Calculated properties

transition-state theory on rev-vdW-DF2//r²SCAN+rVV10 run on W(110) (clean surface), MoOCl4 adsorbed on a full inhibitor layer of acetylacetone (enol) (bound by Hacac → C5H7O2* + ½ H2; 2.7 per nm²), less one molecule per cell,, 1.48 nm² cell, gas at 10 Pa (remark: not checked against measurements; with estimated vibrations) finished: base-10 logarithm of the equilibrium fractional coverage of the intact adsorbate at 400 °C, without reactions = 0.0
RPBE run on palladium monosilicide (PdSi) in Pnma, No. 62, Pd-site vacancy (V(Pd)) (remark: the same calculation in r2SCAN missed its lab check on diffusion in compounds) finished: effective formation energy at 300 °C and exact stoichiometry = 0.74 eV
LAK ΔSCF on r²SCAN geometries run on amorphous gallium zinc oxide with an atomic Ga:Zn ratio of 1:2, O atom (neighbours Ga at 1.87 Å (which has 4 O), Zn at 1.97 Å (4 O), Zn at 2.02 Å (4 O), Zn at 2.05 Å (4 O); 3.07 Å from the defect) at an O vacancy holding one H (charge +1; as H on metal; the missing O was bonded to 4 Zn; nearest metals Zn at 1.8 Å, Zn at 2.0 Å, Zn at 2.5 Å, Zn at 3.0 Å and Ga at 3.0 Å) (remark: not checked against measurements; a learned potential made the glass; without the cell's charged background, about 0.2 eV higher per unit of positive charge) finished: oxygen 1s core-level binding energy minus its mean value in the film without defects = 0.47 eV
HSE06 on r²SCAN+rVV10 geometries run on wurtzite AlN alloyed with Sc at 16.7% of the cation sites, stress-free, one quasi-random Al40Sc8N48 cell (remark: this method missed its lab check) finished: calculated electronic band gap (counting any defect levels) = 5.16 eV
GGA-PBEsol run on Si substituting for Co at the coincidence interface of B20 CoSi(001) with Ti(0001), one antisite atom per 1.15 nm², matched at 6:15 surface cells, rotated by 0°, Ti strained by 3.4% and -0.5% (remark: not checked against measurements; an idealized interface, with no sites tried inside the Ti; the partner has distorted; a lower, rearranged form isn't counted; the interface was relaxed in a higher electronic state) finished: segregation energy at the most stable site, relative to a substitutional site in bulk CoSi (negative = favorable segregation) = -2.18 eV
r²SCAN run on 3C-SiC (F-43m) with Te on 0.926% of the C sites (4.5×10²⁰ cm⁻³), periodic array of neutral dopants, at the undoped r2SCAN lattice, no spin-orbit coupling (remark: the same calculation in HSE06 missed its lab check) finished: calculated shift in band-gap energy when the undoped host is given as many electrons, balanced by a uniform positive background charge = -0.008 eV, electron optical effective mass (undoped host, same electron concentration, jellium background) = 0.349 m_e, unscreened free-carrier plasma energy of the undoped crystal with as many electrons and a uniform neutralising background = 1.88 eV
transition-state theory on r²SCAN+rVV10 run on clean (001) surface of C54-TiSi2, HfCl4 adsorbed on a full inhibitor layer of (dimethylamino)trimethylsilane (bound by SiMe3(NMe2) → SiC3H9* + C2H6N*; 1.3 per nm²), 1.57 nm² cell (remark: not checked against measurements; it binds more strongly between the inhibitors; the slab has a lower form; with estimated vibrations) finished: Arrhenius desorption activation energy of the intact molecule at 250 °C = 0.54 eV, log10 of the desorption prefactor of the molecularly adsorbed species in s⁻¹ at 250 °C = 17.6, log10 of the first-order rate constant for molecular desorption in s⁻¹ at 150 °C = 11.2, log10 of the first-order rate constant for molecular desorption in s⁻¹ at 250 °C = 12.4
rev-vdW-DF2 run on SiH3 adsorbed on Ru(10-15) (remark: some starts fell apart, so it may be short-lived) finished: sum of net atomic Bader charges over the adsorbate = 0.13 e, work function change upon adsorption at one adsorbate per 1.35 nm² = -0.01 eV, highest harmonic wavenumber of the adsorbate = 2138 cm^-1
ωB97M-V//r²SCAN+rVV10 run on ClF3 adsorbed on 4H-SiC(0001), with one OH on each top Si atom, coverage 1.02 per nm², intact (remark: not checked against measurements; an idealized termination) finished: adsorption energy (negative if bound) = -0.38 eV
GGA-PBEsol run on Hf0.5Zr0.5O2 in the antipolar Pbca structure, dual-substituted on the cation sublattice with 12.5% Y and 12.5% Nb, stress-free, one quasi-random Hf12Zr12Y4Nb4O64 cell (remark: not checked against measurements) finished: total energy relative to the ferroelectric orthorhombic phase (Pca21) = -10.5 meV per formula unit
PBEsol on r²SCAN geometries run on Si(100)-(2×1), with one H on each dimer atom, then modified (H replaced by Cl: 5.1 per nm²), recoil ejection of Cl from the surface, kick along the outward normal to the Cl atom, which has 1 Cl-Si bond to the surface and is outermost, 1.18 nm² cell at 0 K (remark: the same calculation in r2SCAN missed its lab check on differences between elements' cohesive energies) finished: energy required to fully detach neutral Cl without re-optimisation of any atomic positions = 4.36 eV
r²SCAN+rVV10 run on GeCl4 adsorbed on fluorinated α-Al2O3(0001), with 15.3 bridging F per nm², coverage 0.73 per nm², intact (remark: not checked against measurements) finished: adsorption energy (negative if bound) = -0.34 eV
scalar-relativistic r²SCAN run on isolated S⁰–Ru⁰ atom pair, lowest electronic state found, head-on collision, by centre-of-mass energy (remark: not checked against measurements) finished: classical turning point at 1 eV = 1.610 Å, classical turning point at 3 eV = 1.551 Å, classical turning point at 10 eV = 1.419 Å, classical turning point at 30 eV = 1.238 Å, classical turning point at 100 eV = 1.002 Å, classical turning point at 300 eV = 0.784 Å
rev-vdW-DF2 run on CH2C(O)CHCC adsorbed on the Co (0001) facet finished: sum of net atomic Bader charges over the adsorbate = -1.36 e, work function change upon adsorption at one adsorbate per 0.85 nm² = -0.29 eV, highest harmonic wavenumber of the adsorbate = 3070 cm^-1
DD-PBE0 on HSE06 geometries run on carbon (C) in Fd-3m, No. 227, substitutional Mg (Mg(C)), charge -1, spin 1/2, about C3v symmetry, nucleus: Mg with 12 C at 1.83 to 2.57 Å, part of the defect, 1.88 Å from the atom with the most spin finished: ²⁵Mg nuclear quadrupole coupling constant = 30.1 MHz, integrated spin magnetization in the atom's Voronoi volume = 0.062 electrons
HISS run on F on O's site in amorphous In-Ga-Zn oxide (In:Ga:Zn = 1:3:2), at an O site originally bonded to Ga at 1.82 Å, Ga at 1.88 Å, Zn at 1.94 Å (remark: a learned potential made the glass; not checked against measurements; one site in one model) finished: O-vacancy filling reaction energy vs. ½F2 (q_empty = 0, q_filled = +1, E_F at CBM, favorable below zero) = -3.81 eV, O-vacancy filling reaction energy vs. ½F2 (q_empty = +2, q_filled = +1, E_F at CBM, favorable below zero) = -6.08 eV